Computed values

(110) NiCo₇ surface in No. 225, outermost layer a half-occupied layer of Co, subsurface Co₃Ni; r2SCAN meta-GGA; outer atoms move out from slab middle (Co): -0.18 Å
(0001) CrScS₃ surface in No. 148, outermost layer Sc, subsurface 3 S, from the bulk band edges; r2SCAN meta-GGA; ionization potential: 7.37 eV
Bi₂CaBa₂ in No. 36, Bi-site O (OBi), 4a site at (0, 0.18, 0.74); r2SCAN+rVV10 with HSE06 band edges; emission width at 300 K (hole capture at charge 0): 0.34 eV
Ag₂VO₆As in No. 2, hole trapped by its own lattice distortion; r2SCAN meta-GGA; trapping energy: 0.36 eV; level above valence band: 0.84 eV; distortion energy: 0.48 eV